Calculated properties

## amorphous indium gallium oxide with an atomic In:Ga ratio of 2:1, O atom (neighbours Ga at 1.90 Å (which has 4 O), In at 2.10 Å (5 O), In at 2.21 Å (5 O)), defect-free quenched configuration #3
r2SCAN ΔSCF results
remark: not checked against measurements; a learned potential made the glass
O 1s chemical shift in binding energy, referenced to the average of all O sites in the defect-free film: -0.12 eV

## rhombohedral LaAlO3 (R-3c), Ca on La's site next to a vacancy of O, charge +1, atom: O with 2 Al at 1.85 to 1.95 Å, 3 La at 2.63 to 2.82 Å and 1 Ca at 2.65 Å, 2.5 Å from the defect
r2SCAN ΔSCF results
remark: such values missed their lab check
O 1s core-level shift relative to the perfect crystal: 0.24 eV
initial-state O 1s binding-energy shift with respect to the pristine crystal: 0.29 eV
core-hole screening component of the oxygen 1s XPS chemical shift vs. the defect-free crystal: -0.05 eV

## alpha-tin monoxide, potassium–hydrogen defect pair (K_Sn–Hᵢ), charge 0, atom: O with 3 Sn at 2.14 to 2.16 Å and 1 K at 2.60 Å, 2.6 Å from the defect
r2SCAN ΔSCF results
remark: such values missed their lab check
O 1s core-level shift relative to the perfect crystal: -0.39 eV
initial-state O 1s binding-energy shift with respect to the pristine crystal: -0.53 eV
core-hole screening component of the oxygen 1s XPS chemical shift vs. the defect-free crystal: 0.14 eV

## SiO₂ on a 4H-SiC(112̄0) substrate, O atom (bonded to 3 Si at 1.71 to 1.87 Å; 2.3 Å from the defect's centre; 0.5 Å into the 4H-SiC from the interface) at a Si vacancy (charge +1; spin moment 1 μB; 2.2 Å into the 4H-SiC from the interface) in a stack
HSE06 ΔSCF results
remark: atoms' shifts narrowly missed their lab check; one small model of the interface; the mean of any spin-split line; includes a wider rearrangement of the stack; atoms move off their sites
change in the same atom's O 1s binding energy on introducing the defect: 2.05 eV

## TiN(111), with a full layer of NH in the places of the next N, O atom (bonded to Ti of the surface; accepting an H bond from N) of reacted O3 (split into HO2 (with H from the slab, on Ti) and O (on Ti)), coverage 1.08 per nm²
RPBE ΔSCF on r2SCAN+rVV10 geometries results
remark: not checked against measurements; an idealized termination; other products may be lower
O 1s XPS BE shift (ref. O bonded to O in O₃ gas, adsorbate-free surface WF added): -10.49 eV

## (001) silicon with HfO₂ over an interlayer of SiO₂, O atom (bonded to 1 Si at 1.57 Å and 1 Hf at 1.99 Å with an angle of 127°; 2.5 Å from the defect's centre; 0.3 Å into the amorphous HfO2 from the SiO2/HfO2 interface nearest the channel's upper face) at an O vacancy (charge 0; 2.7 Å into the amorphous HfO2 from the SiO2/HfO2 interface nearest the channel's upper face) in a stack
r2SCAN ΔSCF on HSE06 geometries results
remark: atoms' shifts narrowly missed their lab check; one small model of the interface
change in the same atom's O 1s binding energy on introducing the defect: 0.04 eV

## disilicon dinitride oxide (Si₂N₂O) (Cmc2₁, no. 36), vacancy–hydrogen defect pair (V_O–Hᵢ), charge +1, atom: O with 2 Si at 1.62 Å, 3.2 Å from the defect
r2SCAN ΔSCF results
remark: such values missed their lab check; the H fills the vacancy
O 1s core-level shift relative to the perfect crystal: 0.66 eV
initial-state O 1s binding-energy shift with respect to the pristine crystal: 0.66 eV
core-hole screening component of the oxygen 1s XPS chemical shift vs. the defect-free crystal: 0.00 eV

## sapphire (alumina), carbon–calcium defect pair (C_Al–Ca_Al), charge 0, atom: O with 1 C at 1.25 Å, 1 Al at 2.13 Å and 1 Ca at 2.14 Å, 1.3 Å from the defect
HSE06 ΔSCF on r2SCAN geometries results
remark: such values missed their lab check
O 1s core-level shift relative to the perfect crystal: 2.04 eV

## α-cristobalite SiO₂ (101) with silanol number αOH = 4.9 nm⁻² (single silanols), O atom (in C6H18N3O3Zr; bonded to H and O; donating an H bond to O) of the adsorbed product of the step O-Zr(NMe2)3* + O3 → O-Zr(NMe2)2(NMeCH2-OOOH)* (earlier: Zr(NMe2)4 binds at O-H and loses NMe2 as HNMe2), adsorbed at a surface density of 0.61 × 10¹⁴ per cm²
r2SCAN ΔSCF on r2SCAN+rVV10 geometries results
remark: not checked against measurements; the product may have lower forms; less sure, as electrons probably drifted into a level that the hole pulls down
O 1s core-level shift with respect to O bound to another O in gaseous O₃: -2.50 eV
final-state term of the O 1s CLS (ref. O bound to O in gas-phase O₃): -1.48 eV

## amorphous 2:3:1 indium-gallium-zinc oxide, O atom (neighbours Ga at 1.82 Å (which has 4 O), Ga at 1.84 Å (4 O), In at 2.25 Å (6 O)), defect-free quenched configuration #3
LAK ΔSCF on r2SCAN geometries results
remark: not checked against measurements; a learned potential made the glass
O 1s chemical shift in binding energy, referenced to the average of all O sites in the defect-free film: 0.04 eV

## monoclinic ZrO2 (P21/c), Mg on Zr's site next to Sc on Zr's site, charge -1, atom: O with 1 O at 1.49 Å, 1 Mg at 2.05 Å and 1 Zr at 2.23 Å, 2.0 Å from the defect
r2SCAN ΔSCF results
remark: such values missed their lab check
O 1s binding energy shift with respect to the corresponding site in the pristine bulk: 2.02 eV
O 1s core-level binding energy shift relative to the average over O sites in the perfect crystal: 1.79 eV
initial-state term of ΔEB(O 1s) (defective minus perfect crystal, same site): 1.71 eV
final-state contribution to the O 1s core-level shift relative to the same site in the perfect crystal: 0.31 eV

## amorphous Al2O3 on SnO(001), O atom (bonded to 1 H at 0.98 Å and 2 Al at 1.78 to 1.94 Å; bonded to the added H; 1.1 Å into the amorphous Al2O3 from the interface) at a regular Sn-Al bond with added H (charge +1; 0.3 Å into the SnO from the interface) in a stack
HSE06 ΔSCF on HSE06+D3(BJ) geometries results
remark: atoms' shifts narrowly missed their lab check; one small model of the interface; the passivant doesn't stay bonded at the defect; the named bond stays whole, and another breaks
change in the same atom's O 1s binding energy on introducing the defect: 1.86 eV

## atomistic model 2 of GeO₂ on the (001) surface of germanium, O atom (bonded to 2 Ge at 1.75 Å with an angle of 123°; 3.7 Å from the defect's centre; 1.8 Å into the amorphous GeO2 from the interface) at a Ge dangling bond (backed by three Ge) (charge 0; spin moment 1 μB; at the interface) in a stack
HSE06 ΔSCF results
remark: atoms' shifts narrowly missed their lab check; one small model of the interface; the mean of any spin-split line
change in the same atom's O 1s binding energy on introducing the defect: -0.12 eV

## amorphous indium zinc oxide with an atomic In:Zn ratio of 1:3, O atom (neighbours Zn at 1.91 Å (which has 4 O), Zn at 1.92 Å (4 O), In at 2.09 Å (6 O)), defect-free quenched configuration #6
LAK ΔSCF on r2SCAN geometries results
remark: not checked against measurements; a learned potential made the glass
O 1s chemical shift in binding energy, referenced to the average of all O sites in the defect-free film: -0.22 eV

## Ta₂O₅ (amorphous, 4.7 surface OH per nm²), O atom (in C4H10AlO; bonded to C and Al; accepting an H bond from O) of the adsorbed product of the step O-H* + AlMe2(OiPr) → O-AlMe(OiPr)* + CH4, adsorbed at a surface density of 0.79 × 10¹⁴ per cm²
HSE06 ΔSCF on r2SCAN+rVV10 geometries results
remark: not checked against measurements; one small patch, and a learned potential made the glass; the surface is metastable, as it has a lower form; the product may have lower forms
O 1s binding energy shift relative to O bonded to C and Al in gas-phase AlMe2(OiPr): -1.10 eV

## AlN(0001) with 3/4 ML of F (1 ML = one per top-layer Al atom), O atom (bonded to H and C, and to Al of the surface; donating an H bond to F) of intact adsorbed MeOH, adsorbed at a surface density of 1.00 × 10¹⁴ per cm²
HSE06 ΔSCF on r2SCAN+rVV10 geometries results
remark: not checked against measurements; the slab has an unscreened polarization field; a bond of the surface opens
O 1s core-level shift relative to O bonded to H and C in gas-phase methanol: 1.03 eV

## amorphous indium zinc oxide with an atomic In:Zn ratio of 5:1, O atom (neighbours Zn at 2.06 Å (which has 4 O), In at 2.17 Å (5 O), In at 2.22 Å (6 O), In at 2.33 Å (5 O); 2.49 Å from the defect) at an O vacancy (charge 0; the missing O was bonded to 3 In and 1 Zn; nearest metals In at 2.1 Å, Zn at 2.1 Å, In at 2.1 Å, In at 2.4 Å and In at 3.8 Å)
r2SCAN ΔSCF results
remark: not checked against measurements; a learned potential made the glass; it may ionize in a larger cell
O 1s chemical shift in binding energy, referenced to the average of all O sites in the defect-free film: 0.35 eV

## hydroxylated β-Ga2O3(010), with 5.8 terminal OH and 5.8 bridging OH per nm², O atom (in C4H10AlO; bonded to C and Al, and to Ga of the surface; accepting an H bond from O) of the adsorbed product of the step O-H* + AlMe2(OiPr) → O-AlMe(OiPr)* + CH4, coverage 0.73 per nm²
HSE06 ΔSCF on r2SCAN+rVV10 geometries results
remark: not checked against measurements; the product may have lower forms
O 1s binding energy shift relative to O bonded to C and Al in gas-phase AlMe2(OiPr): -0.19 eV

## glassy In₂O₃, O atom (neighbours In at 2.14 Å (which has 5 O), In at 2.15 Å (6 O), In at 2.21 Å (5 O), In at 2.38 Å (6 O); 2.42 Å from the defect) at an O vacancy (charge 0; the missing O was bonded to 4 In; nearest metals In at 2.0 Å, In at 2.2 Å, In at 2.5 Å, In at 2.5 Å and In at 3.4 Å)
HSE06 ΔSCF on r2SCAN geometries results
remark: not checked against measurements; a learned potential made the glass; it may ionize in a larger cell
O 1s chemical shift in binding energy, referenced to the average of all O sites in the defect-free film: -0.33 eV

## ZrSiO4 (I41/amd), F on O's site next to a vacancy of Zr, charge -1, atom: O with 1 O at 1.49 Å and 1 Si at 1.70 Å, 1.9 Å from the defect
r2SCAN ΔSCF results
remark: such values missed their lab check; less sure, as charge may have moved towards the hole
O 1s core-level shift relative to the perfect crystal: 1.71 eV
core-hole screening component of the oxygen 1s XPS chemical shift vs. the defect-free crystal: -0.12 eV

## a-La₂O₃/a-HfO₂ stack, O atom (bonded to 3 La at 2.26 to 2.37 Å; 3.8 Å from the defect's centre; 6.2 Å into the amorphous La2O3 from the interface) at an O vacancy (charge +1; spin moment 1 μB; 3.5 Å into the amorphous La2O3 from the interface) in a stack
PBEsol ΔSCF on HSE06 geometries results
remark: atoms' shifts narrowly missed their lab check; one small model of the interface; the mean of any spin-split line
change in the same atom's O 1s binding energy on introducing the defect: 0.01 eV

## amorphous 3:2:1 indium-gallium-zinc oxide, O atom (neighbours In at 2.11 Å (which has 6 O), In at 2.16 Å (6 O), Zn at 2.27 Å (5 O), In at 2.32 Å (6 O)), defect-free quenched configuration #3
r2SCAN ΔSCF results
remark: not checked against measurements; a learned potential made the glass
O 1s chemical shift in binding energy, referenced to the average of all O sites in the defect-free film: -0.50 eV

## monoclinic hafnium oxide, lanthanum–niobium defect pair (La_Hf–Nb_Hf), charge 0, atom: O with 1 Nb at 1.87 Å, 1 Hf at 2.17 Å and 1 La at 2.32 Å, 1.9 Å from the defect
PBEsol ΔSCF on r2SCAN geometries results
remark: such values missed their lab check
O 1s binding energy shift with respect to the corresponding site in the pristine bulk: 0.14 eV
O 1s core-level binding energy shift relative to the average over O sites in the perfect crystal: -0.10 eV

## a-HfO₂/a-In₂O₃ stack, O atom (bonded to 2 In at 2.11 to 2.16 Å and 2 Hf at 2.20 to 2.25 Å; 2.4 Å from the defect's centre; 0.2 Å into the amorphous In2O3 from the interface) at an O vacancy (charge 0; 1.3 Å into the amorphous In2O3 from the interface) in a stack
PBEsol ΔSCF on HSE06 geometries results
remark: atoms' shifts narrowly missed their lab check; one small model of the interface
change in the same atom's O 1s binding energy on introducing the defect: 0.24 eV
O 1s initial-state shift referenced to the same atom without the defect: 0.41 eV
final-state relaxation contribution to the O 1s BE shift vs. the same atom with no defect: -0.17 eV